Calculated properties

Formula  Theory  Remark  Thermochemical reaction threshold ΔE(0 K) [eV]
reaction Zn(SiH3)(g) + e⁻ → Zn⁺(g) + SiH3⁻(g) + e⁻  B2GP-PLYP-D3(BJ)//ωB97X-D3(BJ)  not checked against measurements  8.63